NiCu2Au5 in Pbam, (041) surface, no spin
functional: DFT (r2SCAN)
WF: 5.07 eV

MnNi2Pt3 in P-3m1, (20-21) surface
functional: DFT (r2SCAN)
WF: 4.97 eV

Li1 O3 Ta3 in Pm-3m, (211) facet
functional: DFT (r2SCAN)
WF: 3.61 eV

fcc sodium, (100) facet
functional: r2SCAN+rVV10
WF: 2.82 eV
experiment: Na (Im-3m): work function 2.7 eV (polycrystal)